Calculated properties

bilayer of GaSe-type In2SSe (S-In-In-Se from the bottom) on InSe with its upper layer shifted 7/12 of the cell's long diagonal from AbbA AccA stacking, sites lettered from the bottom, anions in capitals, strained to a common lattice, AbbA BaaB is at 1/3
functional: r2SCAN+rVV10
remark: not checked against measurements
energy relative to AbbA BaaB stacking: 13.42 meV per unit cell
interlayer spacing between the facing atomic planes: 3.121 Å
electrostatic potential step (vacuum above minus below): 144.1 mV

hydroxylated α-quartz SiO2(0001) (9.7 geminal silanols/nm²), ordered monolayer of the aminosilane C15H36N2Si (O-H* + R-SiMe2(NMe2) → O-SiMe2R* + HNMe2, R = 11-aminoundecyl)
functional: rev-vdW-DF2
remark: this kind of calculation missed its lab check
packing density with the lowest energy per molecule (out of 1.95, 2.44 and 3.25): 1.95 molecules/nm²